Simulation summary

[HSE06 with spin-orbit coupling where it matters, averaged at 300 K, over all directions] BaHfN2 [P4/nmm]: mean hole mass in HSE06 = 0.65 mₑ
[r2SCAN] LN-type zinc metastannate, (01-15) face (remark: may be polar): surface energy = 1.65 J/m²